DFT results

gas-phase electron-impact dissociative ionization e + SbH2(NiPr2) → SbH(NiPr2)⁺ + H + 2e | PBE0-D3(BJ)//ωB97X-D3(BJ) (remark: not checked against measurements) | thermodynamic threshold energy at 0 K: 8.96 eV